Formula, Space group, Case, Method, Vacuum work function [eV], lab value
ZrCo3, R-3m, (01-18) surface plane, r²SCAN, 4.33, -
Mn3Cu2, I4/mmm, (105) surface plane, r²SCAN, 4.31, -
Ca2Ni2O5, Pbam, (010) surface plane, r²SCAN, 5.32, -
ordered HfNbMn3Ga0.5Al0.5, P-3m1, (0001) surface plane, r²SCAN, 3.94, -
FeNiGe, Cmcm, (011) surface plane, r²SCAN, 4.61, -
Ti4N5, I4/m, (130) surface plane, r²SCAN, 3.72, -
BiSb, Pmma, (011) surface plane, r²SCAN+D4, 4.27, -
Pd2Si, P-62m, (30-32) surface plane, r²SCAN, 4.73, Pd2Si (P-62m): work function 5.1 eV (approximate mid-value of reported values)